{"formula": "HfZrO4", "sg": "Pc", "case": "Ti on Hf's site, polar orthorhombic phase, Hf and Zr in alternate (001) planes, charge -1, spin 1/2, about C1 symmetry, nucleus: O with 1 Ti at 2.03 Å and 2 Zr at 2.03 to 2.15 Å, 2.03 Å from the atom with the most spin", "xc": "r2SCAN on HSE06 geometries", "quadrupole coupling eQVzz/h of ¹⁷O [MHz]": 1.39, "net spin on the atom (in its Voronoi cell) [electrons]": -0.007}
{"formula": "rutile GeO2", "sg": "P42/mnm", "case": "vacancy of Ge, charge -2, spin 1, about Ci symmetry, nucleus: O with 2 Ge at 1.77 to 1.78 Å, 2.77 Å from the atom with the most spin, mean of 2 alike", "xc": "DD-PBE0 on HSE06 geometries", "remark": "the sign means little, as η is near 1", "quadrupole coupling eQVzz/h of ¹⁷O [MHz]": -6.89}